Computed values

According to PET-OMAD-S (machine-learned potential), CaPbTe2 [P4/mmm] has a Voigt–Reuss–Hill shear modulus of 21.75 GPa, a Hill-averaged Young's modulus of 55.42 GPa, a second-order elastic constant C11 of 69.01 GPa, a second-order elastic constant C12 of 42.38 GPa, a second-order elastic constant C13 of 10.23 GPa and a second-order elastic constant C33 of 103.8 GPa. At the PET-MAD-S 1.6 (machine-learned potential) level, orthorhombic Ga2In3PSb4 [No. 44] shows a ΔE_f of -0.22 eV atom⁻¹. When PbTe (Fm-3m) is measured, the density is 8.1 g/cm³. At the r2SCAN+rVV10 level, tetragonal PbTe [No. 139] shows a lattice constant a of 4.616 angstrom, a length of lattice vector c of 13.64 angstrom, a theoretical density of 7.649 g/cm³ and an avg. NN distance r_NN of 2.981 angstrom. At the vdW-DF2 level, rhombohedral Zn2BaSi [No. 160] shows a near-Fermi-level density of states (DOS, window half-width ≈ 0.2 eV) of 0.489 states/eV per atom and a Fermi velocity averaged over the Fermi surface of 3.947 10⁵ m/s.